substitutional nitrogen (N_O) near the interface in an amorphous Al2O3-on-InGaZnO4 stack, both layers amorphous, 2.7 Å into the a-Al2O3 from interface 1
functional: TASK
remark: one site in one model; shallow levels aren't counted; includes a wider rearrangement of the stack; a more oxidized form may be more stable; its depth differs with its charge
stable charge with the Fermi level at the VBM of amorphous InGaZnO4: 5 e
stable charge with the Fermi level at the CBM of amorphous InGaZnO4: -1 e

C-for-O substitution with extra H near the interface of a-SiO2 capping a-InGaZnO4 (model 2), 6.6 Å into the a-InGaZnO4 from interface 1
functional: HSE
remark: one site in one model; shallow levels aren't counted; the passivant doesn't stay bonded at the defect; includes a wider rearrangement of the stack; its depth differs with its charge
stable charge with the Fermi level at the VBM of amorphous InGaZnO4: 7 e
stable charge with the Fermi level at the CBM of amorphous InGaZnO4: -1 e